[DFT-r2SCAN] Y2Ir3Zn [R-3m]: width of the hyperbolic frequency range = 0.00 eV, avg. Im ε_inter for λ from 800 to 2500 nm = 47
[DFT-r2SCAN] LaMg3Pd2 [P6/mmm]: width of the hyperbolic frequency range = 0.00 eV, avg. Im ε_inter for λ from 800 to 2500 nm = 46